ordered Sc0.6Ga0.4N in No. 119, -1.2% isotropic strain within the (001) plane; SCAN+rVV10; hole eff. mass (directional harmonic avg.): 0.993 m_0
K4Sn4As2SbP in Cm, on the lattice of K4Pb4As2SbP; r2SCAN; mean nearest-neighbour distance: 2.962 Å; mean Sn-site bond distance (CN = 3): 2.817 Å
HfZr3Sb2P2 in No. 156, -1% isotropic strain within the (10-10) plane; PBEsol; DOS within ~0.2 eV of E_F: 0.231 states/eV per atom; strain energy E_s: 2.672 meV atom⁻¹; average in-plane stress (σ_xx + σ_yy)/2 (tensile > 0): -2.167 GPa
K2In2O2TeS in No. 25; PBEsol; mean atomic volume: 26.2 Å3/atom
DyLi2Pb in No. 225; PBEsol+U; mean atomic volume: 21.5 Å3/atom
CuGa2PSe2 in No. 119, in the unit cell of CuGa2AsSe2; HSE12s; strong-absorption edge at α = 10 × 10⁴ cm⁻¹: 2.417 eV; reflectance (589 nm): 27.17 %; index of refraction at 589 nm: 3.152; Im(ñ) at 589 nm: 0.267; index of refraction at 193 nm: 2.692; Im(ñ) at 193 nm: 2.293
HfTa3Nb4 in No. 141; r2SCAN; ΔH_f: 0.04 eV atom⁻¹
Ru2PtAl3 in No. 123, pressure: 5 GPa; SevenNet-l3i5 (machine-learned potential); mean atomic volume: 13.5 Å3/atom